Calculated properties

formula; symmetry; theory; result
GaLa2Ni2; Cmmm, #65; DFT-r2SCAN; "400–700 nm absorption cross section per volume of a sphere in water in the small-particle limit 16 μm²/μm³; 700–1350 nm absorption cross section per volume of a sphere in water in the small-particle limit 5.0 μm²/μm³"
Pd4Si2Sr3; C2/m, #12; DFT-r2SCAN; "unscreened Drude plasma energy 3.20 eV; lowest principal unscreened plasma frequency 1.68 eV; lowest plasmon energy 11.03 eV; −ε′/ε″ (633 nm) 0.17; percentage of solar radiation absorbed by an opaque slab 46 %; visible transmittance T_vis at a film thickness of 10 nm 41 %"
antiperovskite CdNNi3; -; DFT-r2SCAN; "average Bader charge of Ni 0.34 e; average Bader charge of Cd 0.24 e; average Bader charge of N -1.24 e"
Ge2OSr2Y2; I4/mmm, #139; DFT-HSE06; computed energy gap 0.00 eV
NiPdAgIn; F-43m; DFT-r2SCAN; electronic density of states at the Fermi level N(EF) 0.48 per eV per atom
C6H10Cl4CuN8; P2_1/c, #14; r2SCAN+rVV10; "3d-projected electron count per Cu site in the occupied bands 9.3; copper 3d band centre (filled states only, valence band top at zero) -2.35 eV; 2p-projected electron count per C site in the occupied bands 2.6; carbon 2p band centre (filled states only, valence band top at zero) -6.02 eV; 2p-projected electron count per N site in the occupied bands 2.9; nitrogen 2p band centre (filled states only, valence band top at zero) -5.01 eV"
TlEuBr3; Cmcm; r2SCAN+rVV10; "valence-band effective DOS at 300 K 3.2e+21 cm⁻³; spacing between the uppermost valence band and the next one of like spin 0.00 eV"
Cl3Li; P2_1/m, #11; DFT-HSE06; computed energy gap 3.53 eV
Rh3Ru2; C2/m, #12; DFT-r2SCAN; "G 189 GPa; E 469 GPa; Poisson's ratio 0.24; calculated density 12.4 g cm⁻³; incompressibility K 303 GPa; universal anisotropy index (5G_V/GR + KV/KR − 6) 0.29"
AlHfMnRu; F-43m, #216; r2SCAN+SOC; net spin magnetization 0.69 T
AmHg2Cd; Fm-3m; DFT-r2SCAN; "Am–Hg nearest-neighbor distance 3.16 Å; Hg–Cd nearest-neighbor distance 3.16 Å"
BaCuF5; Immm; DFT-r2SCAN; "Cu–F nearest-neighbor distance 1.76 Å; Ba–F nearest-neighbor distance 2.66 Å"
AsCuMg; Pnma, #62; r2SCAN shifted to the HSE06 gap; "index of refraction for a-polarized light (589 nm) 4.83; n (E ∥ b, λ = 589 nm) 4.31; index of refraction for c-polarized light (589 nm) 5.02"
HoK4S8Tb3; R-3m, #166; r2SCAN+rVV10 shifted to the HSE06 gap; "n(0) 2.16; ion-clamped dielectric constant 4.68; RI at 589 nm 2.27; Δn (long-wavelength limit) 0.106; Δn(589 nm) 0.133; Abbe's number 15"
AgCl4PbTl; P2_1/m, #11; r2SCAN+rVV10; "lead 6s band centre (filled states only, valence band top at zero) -6.35 eV; 6p-projected electron count per Pb site in the occupied bands 1.2; 3p-projected electron count per Cl site in the occupied bands 5.5; chlorine 3p band centre (filled states only, valence band top at zero) -2.11 eV"
AsSb2Te6Tl3; C2/m, #12; r2SCAN+rVV10; "As NQCC (absolute value) 8.63 MHz; highest zero-field quadrupole resonance frequency of the As nuclei 4.53 MHz"
AgAu2Sn4; C2/m, #12; DFT-r2SCAN; "average QTAIM atomic volume of Ag 20.0 Å³; average QTAIM atomic volume of Au 25.6 Å³; average QTAIM atomic volume of Sn 24.6 Å³"
Br3CuK2; Pnma, #62; r2SCAN+rVV10; "G 11.0 GPa; E 28.1 GPa; Poisson's ratio 0.28; calculated density 3.65 g cm⁻³; incompressibility K 21.2 GPa; universal anisotropy index (5G_V/GR + KV/KR − 6) 0.16"
Cl6K4Sr; R-3c, #167; r2SCAN+rVV10; "n-type DOS effective mass 0.45 m₀; effective conduction band density of states (300 K) 7.6e+18 cm⁻³; energy separation to the next conduction band 1.14 eV; hole eff. mass 12 m₀; hole DOS effective mass 19 m₀; valence-band effective DOS at 300 K 2.1e+21 cm⁻³"
C5H5NO4S; P2_12_12_1, #19; r2SCAN+rVV10; "mh* along b 10 m₀; hole eff. mass (a direction) 16 m₀; m*h,∥c 42 m₀"
Ge3Rh4SbY2; P-4m2, #115; DFT-r2SCAN; "optical reflectivity R at 450 nm 41 %; optical reflectivity R at 550 nm 48 %; optical reflectivity R at 633 nm 55 %; optical reflectivity R at 650 nm 55 %"
AtCl2Y; C2/m, #12; r2SCAN+rVV10; "hole DOS effective mass 7.7 m₀; valence-band effective DOS at 300 K 5.3e+20 cm⁻³; VB1–VB2 splitting 0.12 eV"
IrLa6Te5; C2/m, #12; r2SCAN+rVV10; "average Bader charge of La 1.53 e; average Bader charge of Ir -2.43 e; average Bader charge of Te -1.35 e"
BaI8MgSr2; P2/m, #10; r2SCAN+rVV10; "EFG tensor eigenvalue Vzz for Ba 5.53 ×10²¹ V/m²; Ba-site field-gradient asymmetry parameter 0.54; Ba NQCC (absolute value) 31.5 MHz; highest zero-field quadrupole resonance frequency of the Ba nuclei 16.5 MHz; EFG tensor eigenvalue Vzz for Sr 0.92 ×10²¹ V/m²; Sr-site field-gradient asymmetry parameter 0.50"
Er2O9Se3; P-1, #2; DFT-r2SCAN; "average QTAIM atomic volume of Er 12.6 Å³; average QTAIM atomic volume of Se 15.8 Å³; average QTAIM atomic volume of O 15.1 Å³"
C11H6AgNO4; P-1, #2; r2SCAN+rVV10; "O–H nearest-neighbor distance 1.03 Å; C–H nearest-neighbor distance 1.08 Å; C–O nearest-neighbor distance 1.23 Å; C–N nearest-neighbor distance 1.32 Å; dNN(C–C) 1.37 Å; Ag–N nearest-neighbor distance 2.28 Å"
Al3MgZr12; P4/mmm, #123; DFT-r2SCAN; "Zr–Al nearest-neighbor distance 3.07 Å; dNN(Zr–Zr) 3.09 Å; Mg–Zr nearest-neighbor distance 3.11 Å"
C12H9F3N2Si; P-1; r2SCAN+rVV10; "E above hull 273 meV per atom; cohesive energy (E_coh) 5.25 eV per atom; calculated density 1.65 g cm⁻³"
As2LaLiZn; P3m1, #156; DFT-r2SCAN; E_form -1.09 eV per atom
Au4BiSbSn2; I4/mmm, #139; DFT-r2SCAN; (ρλ)_max (worst transport axis) 9.83 ×10⁻¹⁶ Ω m²
NiMn2V3(PO4)6; R3; r2SCAN+U; V/N 12.1 Å³ per atom
ordered Rb0.5K0.5Cl; R-3m, #166; r2SCAN+rVV10 shifted to the HSE06 gap; "n(0) 1.55; ion-clamped dielectric constant 2.39; RI at 589 nm 1.56; Δn (long-wavelength limit) 0.001; Δn(589 nm) 0.001; Abbe's number 51"